DFT results

## Pt₃S₂Se₂Te₂ (space group P3m1, #156)
DFT-LDA results
mean density of states in a window of roughly ±0.4 eV centred on EF: 0.336 states/eV per atom

## BiSbAs2 (space group R3m), Mg substituting for Sb, 1 in 7
DFT-LDA results
mean density of states in a window of roughly ±0.4 eV centred on EF: 0.197 states/eV per atom

## intermetallic PtNi₂Cu₃Al₆ (space group P4mm, #99), Ag incorporated on the Ni sublattice (Ag_Ni) (site 1 of 2), 1-in-8 replacement
GGA-PBEsol results
mean density of states in a window of roughly ±0.4 eV centred on EF: 0.250 states/eV per atom

## L12 SnPt₃
mBEEF results
mean density of states in a window of roughly ±0.4 eV centred on EF: 0.338 states/eV per atom

## In₂SbSe (space group P4/mmm, #123)
GGA-PBEsol results
mean density of states in a window of roughly ±0.4 eV centred on EF: 0.332 states/eV per atom

## silver zinc aluminum telluride (Ag₂ZnAlTe₄) (space group I4̄, #82), Sn incorporated on the Al sublattice (Sn_Al), 1-in-4 replacement
GGA-PBEsol results
mean density of states in a window of roughly ±0.4 eV centred on EF: 0.435 states/eV per atom

## D022 VPd3 (space group I4/mmm), Ag substituting for Pd (site 1 of 2), 1 in 24
HSE results
mean density of states in a window of roughly ±0.4 eV centred on EF: 0.368 states/eV per atom
DOS spin polarization near EF: 19.29 %
max. atomic spin moment ms: 1.302 Bohr magnetons

## intermetallic RhPt₈ (space group I4/mmm, #139)
HSE results
mean density of states in a window of roughly ±0.4 eV centred on EF: 1.245 states/eV per atom

## cobalt hafnium titanium silicide (Co₆HfTi₂Si₆) (space group Fmmm, #69)
HSE results
mean density of states in a window of roughly ±0.4 eV centred on EF: 0.328 states/eV per atom

## CaPtCuGa2 (space group I-4m2), neutral Cu-on-Ga antisite, 25-atom cell
r²SCAN results
mean density of states in a window of roughly ±0.4 eV centred on EF: 0.455 states/eV per atom

## intermetallic SrIn₆Ga₂ (space group P4/mmm, #123)
r2SCAN+D3(BJ) results
mean density of states in a window of roughly ±0.4 eV centred on EF: 0.410 states/eV per atom

## Pt2AgGa (space group P4/mmm), neutral Ga vacancy, 32-atom cell
r2SCAN+SOC results
mean density of states in a window of roughly ±0.4 eV centred on EF: 0.282 states/eV per atom

## calcium lanthanum iron oxide (CaLaFe₂O₆) (space group R32, #155), neutral vacant Fe site (Va_Fe), 40-atom host supercell
BEEF-vdW results
remark: doubtful
mean density of states in a window of roughly ±0.4 eV centred on EF: 0.296 states/eV per atom
DOS spin polarization near EF: -43.30 %

## Sn₃Cu₁₀Li₂Y₆Ge₉ (space group P2, #3), two solute atoms far from each other
vdW-DF2 results
mean density of states in a window of roughly ±0.4 eV centred on EF: 0.333 states/eV per atom

## Ga₂In₄P₃Sb₃ (space group P1, #1), neutral vacant In site (Va_In) (site 1 of 4), 36-atom host supercell
DFT-LDA results
mean density of states in a window of roughly ±0.4 eV centred on EF: 0.256 states/eV per atom

## Rh2NiGe (space group Fm-3m), neutral Ni vacancy, 32-atom cell
r2SCAN+rVV10 results
mean density of states in a window of roughly ±0.4 eV centred on EF: 0.705 states/eV per atom
DOS spin polarization near EF: -61.22 %
total magnetic moment per cell: 10.35 Bohr magnetons
max. atomic spin moment ms: 0.920 Bohr magnetons